Computed values

CuAgO3 (#3), superlattice, 2/2 stacking / r2SCAN meta-GGA / mean nearest-neighbour (NN) distance of silver for a coordination number of 4 2.020 Å / mean nearest-neighbour (NN) distance of copper for a coordination number of 4 1.852 Å